compound; space group; method; result
MnCdNaCl5; C2/c; r²SCAN+U+rVV10; ΔE to next VB (same spin) 0.00 eV
CoTmCsS3; Cmcm; r²SCAN+rVV10; ΔE to next VB (same spin) 0.14 eV
Tb3CeK4S8; R-3m; r²SCAN+rVV10; "ΔE to next VB (same spin) 2.02 eV; separation of the valence-band edges of the two spin channels 2.00 eV"
PbCu4Se4O12Br2; C2/c; r2SCAN; ΔE to next VB (same spin) 0.00 eV
NpMgNa2S4; P2/m; r2SCAN; ΔE to next VB (same spin) 0.06 eV
langbeinite-type K2Mn2S3O12; -; r²SCAN+U; ΔE to next VB (same spin) 0.00 eV
Li2NpBr6; P-31c; r²SCAN+rVV10; ΔE to next VB (same spin) 0.00 eV
C2H8Cl3MnN; P2_1/c; r²SCAN+rVV10; ΔE to next VB (same spin) 0.00 eV
MnCa6N5; P6_3/mcm; r2SCAN; ΔE to next VB (same spin) 0.00 eV
RuNiCsBr6; P312; r²SCAN+U+rVV10; ΔE to next VB (same spin) 0.01 eV
WMnZn2O6; R3; r²SCAN+U; ΔE to next VB (same spin) 0.00 eV
Cs3KRu2O8; P-3m1; r2SCAN; ΔE to next VB (same spin) 0.00 eV